{"compound": "Ir2TaZrGeSb", "space_group": "#115", "method": "r2SCAN", "shear modulus [GPa]": 79.8, "E-modulus [GPa]": 209}